Calculated properties

OH-terminated m-HfO$_2$(-111) (terminal OH: 2.3 nm⁻², bridging OH: 2.3 nm⁻²), surface Hf atom (bonded to 7 O; 1.8 Å below the adsorbate-free surface's top heavy atom) beside reacted BuPO3H2 (split into C4H10O3P (on Hf) and H (on O)), θ = 0.76 nm⁻² | HSE06 ΔSCF on r2SCAN+rVV10 geometries (remark: its lab check passed, but had no case like this; other products may be lower; less sure for a transition metal in a compound) | binding energy offset of the hafnium 4f7/2 photoemission peak from the substrate's own peak: 0.16 eV